First-principles data

| crystal | space group | functional | result |
|---|---|---|---|
| Ba2Au7Zn | P-4m2 | DFT-r2SCAN | barium 5d density of states at the Fermi energy per eV per barium atom 0.42; gold 5d density of states at the Fermi energy per eV per gold atom 0.062; zinc 3d density of states at the Fermi energy per eV per zinc atom 0.004 |
| Fr₂NiCl₄ (francium nickel chloride) | I4/mmm, tetragonal | r2SCAN+U+rVV10 | electron effective mass m* 3.50 mₑ |
| VO₂(IO₃) | Cc, monoclinic | r2SCAN+rVV10 shifted to the HSE06 gap | refractive index for 589 nm light polarised parallel to the b-axis 2.20; refractive index at 589 nm in a direction 7° from the a axis 2.29; index of refraction at 589 nm almost perpendicular to the ab-plane 2.57 |
| Ni4Cu2Zn | C2/m | DFT-r2SCAN | atomic volume 11.0 Å³/atom |
| C₂H₃KS₃ | P2₁/c, monoclinic | r2SCAN+rVV10 | B/G ratio 1.92; compressional wave velocity 3.44 km s⁻¹; shear sound velocity 1.91 km s⁻¹; Debye sound velocity v_D 2.12 km s⁻¹; Debye temperature 244 K; theoretical minimum κ_L 0.60 W m-1 K-1 |
| Ag(BF₄)₃ | R3c, rhombohedral | DFT-HSE06 | calculated smallest direct band-gap energy E_g,dir 1.68 eV |
| Pd8AsTe2 | C2/m | DFT-r2SCAN | avg. Bader vol. (Pd) 16.5 Å^3; avg. Bader vol. (As) 14.8 Å^3; avg. Bader vol. (Te) 19.3 Å^3 |
| Cs₃U₂O₆(AsO₄) | C2/c, monoclinic | DFT-r2SCAN | mean atoms-in-molecules (AIM) charge on Cs 0.90 e; mean atoms-in-molecules (AIM) charge on U 3.01 e; mean atoms-in-molecules (AIM) charge on As 2.82 e; mean atoms-in-molecules (AIM) charge on O -1.15 e |
| NaMnInF₆ (sodium manganese indium fluoride) | P4₂nm, tetragonal | r2SCAN+U | shortest In–F distance 2.08 Å; shortest Mn–F distance 2.11 Å; shortest Na–F distance 2.22 Å |
| BaY₂PdO₅ (barium yttrium palladium oxide) | P4/mbm, tetragonal | DFT-HSE06 | calculated energy band gap 3.90 eV |
| MgGaF₅ (magnesium gallium fluoride) | C222₁, orthorhombic | DFT-r2SCAN | mean atoms-in-molecules (AIM) charge on Mg 1.80 e; mean atoms-in-molecules (AIM) charge on Ga 2.22 e; mean atoms-in-molecules (AIM) charge on F -0.80 e |
| BaLa5S8 | I-4 | DFT-r2SCAN | principal component of the electric field gradient at the barium site 3.65 ×10²¹ V/m²; EFG asymmetry (Ba) 0.00; Ba NQCC (absolute value) 20.9 MHz; highest NQR transition frequency for Ba 10.4 MHz |